Computed values

Y2CuSi3 (space group P6/mmm) by r2SCAN meta-GGA -> mean Bader effective charge Q_B of Y 1.65 e, mean Bader effective charge Q_B of Cu -0.87 e, mean Bader effective charge Q_B of Si -0.81 e